{"formula": "hexagonal C3 Sb1 Ti4", "sg": "P63/mmc, #194", "xc": "r²SCAN", "magnetic moment [Bohr magnetons per atom]": 0.00}